Computed values

LDA run on Ir3ZrB2 (P6/mmm) (remark: doubtful: it includes the strain energy of another functional's geometry) finished: formation enthalpy = -0.62 eV/atom